{"formula": "HN(CH3)2/Pt(111) adsorption system", "xc": "rev-vdW-DF2", "shortest N-Pt distance (adsorbate N, surface Pt) [Å]": 2.15, "C-N bond length of the adsorbed species [Å]": 1.48}